Computed values

r²SCAN+rVV10 predicts that silicon dioxide (SiO2) in P-1 (remark: with most of the surface rearranged) has a formation energy of a 5 nm particle of -2.887 eV per atom.